According to vdW-DF2, a neutral N interstitial in ScIn4N5 (space group Cm) (30-atom cell) has a cell spin magnetic moment of 1 μB and a largest atomic spin magnetic moment of 0.457 μB. At the r²SCAN level, Hf-site Re in tetragonal hafnium silicate (space group I41/amd) (1 of 8 replaced) shows a cell spin magnetic moment of 0.999 μB and a largest atomic spin magnetic moment of 0.845 μB.